Simulation summary

Na2Bi2O2SSe (space group P4mm), -0.75% uniaxial strain along [001]
functional: LDA
strain energy: 0.231 meV per atom
σ_uniaxial (tensile > 0): -0.518 GPa

AgAlSiS4 (space group I-4), +1% biaxial strain in the (001) plane, other dimensions held
functional: N12
strain energy: 0.690 meV per atom
average in-plane stress (σ_xx + σ_yy)/2 (tensile > 0): 0.855 GPa